Computed values

amorphous In-Zn oxide (In:Zn = 5:1), O atom (bonded to 4 In; 3.64 Å from the defect) at interstitial H (charge -1; as a hydroxyl; nearest metals Zn at 2.4 Å, In at 2.6 Å, In at 2.9 Å, In at 3.0 Å and In at 3.0 Å) / r²SCAN (remark: such values missed their lab check; a learned potential made the glass; the structure isn't a minimum in HSE06; it may ionize in a larger cell; metals trap two of the electrons, and in HSE06 such forms are almost never as stable as charge +1; includes a lasting rearrangement of the glass) / quadrupole coupling C_Q of ¹⁷O: 0.85 MHz / field-gradient asymmetry η: 0.66
amorphous 2:3:1 indium-gallium-zinc oxide, O atom (of a hydroxyl; neighbours Zn at 2.23 Å (which has 5 O), Ga at 2.32 Å (5 O), In at 2.39 Å (6 O), In at 2.45 Å (6 O); H at 0.971 Å; 0.97 Å from the defect) at an O vacancy holding two H (charge +2; as one H on metal and a hydroxyl; the missing O was bonded to 1 In and 2 Ga; nearest metals Ga at 1.9 Å, In at 2.1 Å, Ga at 2.5 Å, In at 3.1 Å and Ga at 3.5 Å) / HSE06 on r2SCAN geometries (remark: such values missed their lab check; a learned potential made the glass) / quadrupole coupling C_Q of ¹⁷O: -6.42 MHz / field-gradient asymmetry η: 0.29
amorphous Ga-Zn oxide (Ga:Zn = 1:1), O atom (bonded to 3 Ga; 3.12 Å from the defect) at an O vacancy holding one H (charge -1; as H on metal; the missing O was bonded to 2 Ga and 1 Zn; nearest metals Zn at 1.7 Å, Ga at 1.9 Å, Zn at 2.5 Å, Zn at 3.0 Å and Ga at 3.1 Å) / LAK on r2SCAN geometries (remark: such values missed their lab check; a learned potential made the glass; metals trap two of the electrons; includes a lasting rearrangement of the glass) / quadrupole coupling C_Q of ¹⁷O: 4.48 MHz
amorphous 5:1:6 indium-gallium-zinc oxide, O atom (bonded to 3 In and 1 Zn; 3.08 Å from the defect) at an O vacancy with one H 3.3 Å away (charge -1; as H on metal; the missing O was bonded to 2 In and 2 Zn; the metals nearest to the vacant site are In at 1.6 Å, Zn at 1.8 Å, Zn at 2.0 Å, Zn at 2.3 Å and Zn at 3.6 Å) / HSE06 on r2SCAN geometries (remark: such values missed their lab check; a learned potential made the glass; it may ionize in a larger cell; metals trap two of the electrons, and in HSE06 such forms are almost never as stable as charge +1) / quadrupole coupling C_Q of ¹⁷O: 1.99 MHz
amorphous In-Ga-Zn oxide (In:Ga:Zn = 3:1:1), O atom (bonded to 4 In; 3.89 Å from the defect) at an O vacancy (charge +2; the missing O was bonded to 3 In; nearest metals In at 2.2 Å, In at 2.5 Å, In at 3.1 Å, Ga at 3.5 Å and In at 3.5 Å) / r²SCAN (remark: such values missed their lab check; a learned potential made the glass) / quadrupole coupling C_Q of ¹⁷O: -2.50 MHz / field-gradient asymmetry η: 0.64
amorphous In-Ga-O with In:Ga = 1:5, O atom (bonded to 2 In and 2 Ga; 2.64 Å from the defect) at interstitial H (charge +1; as a hydroxyl; nearest metals Ga at 2.3 Å, Ga at 2.5 Å, Ga at 2.5 Å, Ga at 2.7 Å and Ga at 3.2 Å) / HSE06 on r2SCAN geometries (remark: such values missed their lab check; a learned potential made the glass) / quadrupole coupling C_Q of ¹⁷O: -2.73 MHz
amorphous In-Ga-Zn oxide (In:Ga:Zn = 1:4:1), O atom (bonded to 1 In, 1 Ga and 1 Zn; 2.81 Å from the defect) at an O vacancy holding two H (charge +2; as one H on metal and a hydroxyl; the missing O was bonded to 3 Ga and 1 Zn; nearest metals Ga at 1.8 Å, Ga at 2.0 Å, Ga at 2.4 Å, Zn at 2.7 Å and Ga at 3.5 Å) / r²SCAN (remark: such values missed their lab check; a learned potential made the glass) / quadrupole coupling C_Q of ¹⁷O: 5.18 MHz / field-gradient asymmetry η: 0.61
amorphous Ga-Zn-O with Ga:Zn = 1:5, O atom (bonded to 4 Zn at 1.86 to 2.16 Å), pristine structure from quench run 5 / r²SCAN (remark: such values missed their lab check; a learned potential made the glass) / quadrupole coupling C_Q of ¹⁷O: 3.21 MHz / field-gradient asymmetry η: 0.58
amorphous In-Zn-O with In:Zn = 1:2, O atom (bonded to 2 In and 1 Zn at 1.91 to 2.12 Å), pristine structure from quench run 4 / r²SCAN (remark: such values missed their lab check; a learned potential made the glass) / quadrupole coupling C_Q of ¹⁷O: 5.57 MHz / field-gradient asymmetry η: 0.55
amorphous In-Ga-Zn oxide (In:Ga:Zn = 1:3:6), O atom (bonded to 1 In and 3 Zn; 2.82 Å from the defect) at interstitial H (charge +1; as a hydroxyl; nearest metals Zn at 2.4 Å, Zn at 2.4 Å, Zn at 2.6 Å, Ga at 2.8 Å and Zn at 2.8 Å) / LAK on r2SCAN geometries (remark: such values missed their lab check; a learned potential made the glass; includes a lasting rearrangement of the glass) / quadrupole coupling C_Q of ¹⁷O: -2.23 MHz
amorphous In-Ga-O with In:Ga = 1:1, O atom (bonded to 2 In and 1 Ga; 1.60 Å from the defect) at interstitial H (charge +1; as a hydroxyl; nearest metals Ga at 2.3 Å, Ga at 2.5 Å, In at 2.7 Å, In at 2.8 Å and Ga at 3.3 Å) / LAK on r2SCAN geometries (remark: such values missed their lab check; a learned potential made the glass; includes a lasting rearrangement of the glass) / quadrupole coupling C_Q of ¹⁷O: 2.74 MHz
amorphous Ga-Zn oxide (Ga:Zn = 2:1), O atom (bonded to 3 Ga; 2.92 Å from the defect) at an O vacancy holding one H (charge +1; as H on metal; the missing O was bonded to 2 Ga and 1 Zn; nearest metals Ga at 1.8 Å, Zn at 2.1 Å, Ga at 2.7 Å, Ga at 3.6 Å and Ga at 3.6 Å) / HSE06 on r2SCAN geometries (remark: such values missed their lab check; a learned potential made the glass) / quadrupole coupling C_Q of ¹⁷O: 6.21 MHz